Simulation summary

Q: What does DFT-LDA give for Y/Mo co-substituted Pca2₁ HfO2 (Y on 6.25% of cation sites, Mo on 3.12% of cation sites) (zero external stress, one special quasi-random Hf29Y2MoO64 cell, domain-wall-free switching with interchange of the spacer and polar layers) (remark: not checked against measurements)?
A: The energy of the reversed state relative to the start, with the dopants left in place is 1.1 meV per formula unit and the spontaneous polarization (half the charge switched along c) is 56.4 μC/cm².

Q: What does r²SCAN+rVV10 on rev-vdW-DF2 geometries give for an ordered monolayer of the phosphonic acid C6H7O3P (R-PO(OH)2 → RPO3H* + H*, R = phenyl, H* on a surface anion) on pristine (10-10) face of GaN (remark: not checked against measurements; a small difference, which magnifies errors; at one density or more, protons moved, so the layer isn't quite the equation's product)?
A: The reaction energy per added molecule (on going from 2.43 to 3.04 per nm², negative if favourable) is -6.4 eV and the reaction energy per added molecule (on going from 3.04 to 4.06 per nm², negative if favourable) is -2.2 eV.

Q: What does r2SCAN meta-GGA give for vacancy-mediated migration of In in AlRh (space group Pm-3m, cubic) (occupying the Al lattice site, associated with a missing Al atom) (remark: not checked against measurements)?
A: The solute-vacancy binding energy (positive if they attract) is 0.19 eV.

Task: estimate the r2SCAN meta-GGA result for a freestanding 1.14-nm-thick (110)-oriented thin film of Cu (space group Fm-3m, cubic) (9-atomic-layer slab, ordered H adsorption on the top side at a coverage of 5.5 × 10¹⁴ atoms/cm²).
Answer: density of states at the Fermi level (per atom of the conductor) 0.316 states/(eV atom)

Task: estimate the HSE06 ΔSCF on r²SCAN+rVV10 geometries result for a surface Zr atom (bonded to 6 O, and to N of the adsorbate; 1.1 Å below the adsorbate-free surface's top heavy atom; one of 4 alike) beside the adsorbed product of the step Hf(NMe2)3* → Hf(NMe2)2* + NMe2* (earlier: Hf(NMe2)4 dissociates at its bond to NMe2) on bare monoclinic ZrO2(-111) (coverage 0.75 per nm²) (remark: its lab check passed, but had no case like this; the product may have lower forms; less sure for a transition metal in a compound).
Answer: core-level Zr 3d5/2 binding-energy shift (relative to the substrate's own line) -0.12 eV

Q: What does LAK on r²SCAN geometries give for a Zn atom (bonded to 4 O at 1.91 to 2.13 Å) in amorphous Ga-Zn oxide (Ga:Zn = 1:1) (defect-free, quenched sample 6) (remark: such values missed their lab check; a learned potential made the glass; the sign means little, as η is near 1)?
A: The quadrupole coupling C_Q of ⁶⁷Zn is 27.4 MHz.

Q: What does HISS give for Fe on Ga's site next to interstitial H in β-Ga2O3 (space group C2/m) (on the Ga site with 6 O neighbours at a mean 2.00 Å, net spin 5 μB at charge +1 and 4 μB at charge 0, in a metastable form at charge +1) (remark: the host also self-traps holes; such values missed their lab check)?
A: The vertical emission energy if radiative (hole capture at charge 0) is 2.26 eV and the vertical photoionization energy (hole release from charge +1) is 4.45 eV.

Task: estimate the r²SCAN on r²SCAN+rVV10 geometries result for N-doped HfS2 (P3̅m1), 1.04% N_S, 3.1×10²⁰ cm⁻³ (bulk layered structure, periodically repeated neutral impurities, r2SCAN+rVV10 lattice of the pure host, spin-orbit coupling not included) (remark: the same calculation in HSE06 missed its lab check).
Answer: optical effective mass (undoped host with as many holes in rigid bands) 0.817 m_e and unscreened plasma energy (undoped host with as many holes in rigid bands) 0.724 eV

Q: What does B2GP-PLYP-D3(BJ)//ωB97X-D3(BJ) give for the gas-phase dissociative electron attachment e⁻ + Ge(NH2)(dmamp) → Ge(NH2)⁻ + dmamp (dmamp: 1-dimethylamino-2-methyl-2-propoxo) (remark: not checked against measurements)?
A: The thermochemical threshold energy at 0 K is 4.17 eV.

Q: What does r²SCAN on HSE06 geometries give for the vanadium interstitial in zinc blende GeSi (space group F-43m, cubic) (an ordered alloy, charge 0, spin 1/2, about C3v symmetry, nucleus: Ge with 4 Si at 2.38 to 2.40 Å, 4.91 Å from the atom with the most spin) (remark: the ground state is unsure)?
A: The net spin on the atom (in its Voronoi cell) is 0.025 electrons.

Task: estimate the RPBE//r²SCAN+rVV10 result for the reaction CH3* + H* → CH4(g) (recombinative desorption) at two bonded surface atoms (In-CH3 and Sb-H) on otherwise clean InSb(110) (1.80 nm² cell) (remark: r2SCAN+rVV10 missed its lab check on barriers).
Answer: activation barrier 1.27 eV and reverse barrier (from the adsorbed products) 2.26 eV

Q: What does B3LYP-D4/C-PCM with no outer waters give for aqueous [Sn(C6H4O2)2]²⁻ (distorted seesaw, singlet, ligand bound by 4 phenolic O; ligand, in any protonation state: catecholate)?
A: The zero-point energy is 449.8 kJ/mol and the coordination number of Sn is 4.